Calculated properties

GGA-PBE predicts that HfZr2SnO8 (P-42m) has a bulk modulus of 211 GPa. PBE+D3 predicts that the ordered Mg0.6Zn0.4O(100) surface (C2/m) (13.1 Å thick) (remark: doubtful: it includes the strain energy of another functional's geometry) has a surface energy of 2.93 J/m2. DFT-LDA predicts that a two-dimensional (2D) nanosheet of MoS2Se2W (Pm) (thickness of 2 layers) (remark: doubtful) has an electron affinity of 3.81 eV. PBE+D3(BJ) gives a (11-20)-oriented surface of gallium aluminum arsenide Ga2AlAs3 (P3m1) (8.0 Å thick) an electron affinity of 4.06 eV. HSE06@PBE predicts that a sheet of Ga2SeS (C2/m) (2 layers) has an electron affinity of 3.49 eV. GGA-PBEsol predicts that a neutral Ga vacancy (site 1 of 2) in Ga2BiSe4 (P4/nnc) (28-atom cell, from the pure elements) has a defect formation energy of 3.94 eV. WC gives ordered Mg0.75Zn0.25O (Cmmm) an energy of formation of -2.55 eV/atom. GGA-PBE predicts that substitutional Te on the I site (Te_I) (4-fold site) in cesium iodide CsI3 (Pnma) (4.17% Te doping) has a lattice constant a of 11.11 Å, a lattice constant b of 7.269 Å, a lattice constant c of 10.67 Å, a mean distance from the doped site to its 2 nearest neighbours of 2.931 Å and a change in volume per atom of 0.331 %. r2SCAN meta-GGA predicts that the AsO6PbSb(11-20) surface (P312) (5.2 Å thick) has an ionization energy of 7.08 eV. r2SCAN meta-GGA predicts that a neutral W vacancy (V_W) (next to 3 S and 3 Se) in ordered WS0.5Se1.5 (P3m1) (24-site supercell) (remark: doubtful: the moment doesn't fit the electron count, so bands are partly filled on this k-mesh) has a calculated gap between filled and empty levels of 0.000 eV. GGA-PBE gives a neutral O vacancy (V_O) (next to 6 Sr) in strontium calcium oxide Sr2CaO3 (P-3m1) (in-plane biaxial strain of -2.4%, (0001) orientation (pseudocubic {111}), 24-atom simulation cell, elemental phases as reference) a defect formation energy of 6.61 eV. GGA-PBE gives substitutional Cu on the Co site (Cu_Co) (site 1 of 2) in cobalt nickel silicide Co3NiSi8 (Pmmm) (sublattice concentration 1/6) a substitution energy of 1.71 eV. GGA-PBEsol gives a neutral Cd-on-Sn antisite in Cd2SnS3 (P-3m1) (24-atom cell, from the pure elements) a defect formation energy of -0.28 eV. GGA-PBEsol predicts that the ordered NiP0.5As0.5(010) surface (C2/m) (8.7 Å thick) has a mean distance to the nearest neighbour of 2.223 Å, a distance between the film's outermost nuclei of 7.217 Å and a shortest distance between two atoms of 2.124 Å. rev-vdW-DF2 gives a two-dimensional (2D) nanosheet of lead mercury telluride PbHgTe2 (P3m1) (1L) an ionization energy of 5.39 eV. vdW-DF-C09 predicts that the (110) surface of LuAuSn (F-43m) (11.8 Å film) has a density of states within about 0.2 eV of the Fermi level of 0.434 states/eV per atom. GGA-PBEsol gives ordered Sc2In0.5Ga0.5 (P-6m2) (remark: doubtful: it includes the strain energy of another functional's geometry) an energy of formation of -0.45 eV/atom. DFT-LDA predicts that the beta-GaInO3(100) surface (12.7 Å thick) has an electron affinity of 5.28 eV. r2SCAN meta-GGA gives a neutral Zr-on-Hf antisite defect (Zr_Hf) (next to 2 S and 4 Se) in a sheet of Hf2S3Se3Zr (27-site supercell) a calculated widest gap near the Fermi level of 1.039 eV and a calculated gap between filled and empty levels of 1.039 eV. GGA-PBEsol gives substitutional W on the Mo site (W_Mo) in intermetallic MoNi (P4/mmm) (25% W-doped, under +1.6% (001) epitaxial strain) a density of states within about 0.4 eV of the Fermi level of 0.985 states/eV per atom. revPBE+D3(BJ) predicts that the (110) surface of zinc-blende CdTe (F-43m) (9.4 Å film) has an electron affinity of 3.76 eV. Experiment gives CdTe (zinc blende, F-43m) an electron affinity of 4.28 eV (300 K). GGA-PBE gives a (10-10)-oriented surface of hafnium nickel antimonide HfNi2Sb (P63/mmc) (7.3 Å thick) a work function of 3.92 eV. GGA-PBE gives Ge2Hf3Si2Ti (Fmmm) an energy of formation of -0.45 eV/atom. PBE+D3(BJ) gives a two-dimensional (2D) nanosheet of SSeZr (P3m1) (1L) an ionization energy of 5.76 eV.